First-principles data

## YMgZn10 in Pmmm
r²SCAN results
interband imaginary permittivity ε″ at 0.5 eV: 59
interband imaginary permittivity ε″ at 0.75 eV: 58
interband imaginary permittivity ε″ at 1 eV: 44
interband imaginary permittivity ε″ at 1.25 eV: 33
interband imaginary permittivity ε″ at 1.5 eV: 29
interband imaginary permittivity ε″ at 2 eV: 28

## Ni3PS in P2_1/m
r²SCAN results
interband imaginary permittivity ε″ at 3 eV: 8.0
interband imaginary permittivity ε″ at 5 eV: 5.6